Y6AuSe2S3 (space group C2/m, no. 12) by r²SCAN => Re(ε) at 633 nm -6.0, imaginary permittivity ε″ at 633 nm 11
barium gold germanide (BaAu6Ge2) (space group P4/mmm, no. 123) by r²SCAN => Re(ε) at 633 nm -5.1, imaginary permittivity ε″ at 633 nm 22
hafnium zirconium germanide (Hf2ZrGe) (space group Cmcm, no. 63) by r²SCAN => Re(ε) at 633 nm -0.48, imaginary permittivity ε″ at 633 nm 24
CrRhO4 (space group Cmmm) by r2SCAN+U => Re(ε) at 633 nm 3.4, imaginary permittivity ε″ at 633 nm 3.9
Sc4NiRh3 (space group P4/mmm) by r²SCAN => Re(ε) at 633 nm -5.1, imaginary permittivity ε″ at 633 nm 9.7
La3Ir3Ga8 (space group Immm) by r²SCAN => Re(ε) at 633 nm 5.1, imaginary permittivity ε″ at 633 nm 26
Ta7Ir intermetallic (space group Pm-3, no. 200) by r²SCAN => Re(ε) at 633 nm 1.5, imaginary permittivity ε″ at 633 nm 30
BaMgPd2Zn2 intermetallic (space group P-3m1, no. 164) by r²SCAN => Re(ε) at 633 nm -9.6, imaginary permittivity ε″ at 633 nm 11